compound & symmetry & system & functional & remark & surface energy σ [J/m²] \\
\hline
Pb23ZnO24 & Amm2 & (102) surface & r2SCAN+rVV10 & - & 0.39 \\
(10-11) Sn3Te2Se surface & #164 & - & r2SCAN+rVV10 & - & 0.36 \\
(10-13) LaZnGe surface & #194 & - & r2SCAN meta-GGA & - & 1.13 \\
(11-21) Mo2Ni3Si Laves phase surface & - & - & r2SCAN meta-GGA & - & 2.97 \\
KCuZnTe2 & I-4m2 & (101) surface & r2SCAN+rVV10 & may be polar & 0.41 \\
(111) CsCl-type ZrPd surface & - & - & r2SCAN meta-GGA & - & 1.60 \\
(10-10) Mn4Ta2O9 surface & #165 & - & r2SCAN+U & - & 1.01 \\
alpha-Mg3Bi2 & P-3m1 & (01-11) surface & r2SCAN meta-GGA & - & 0.37 \\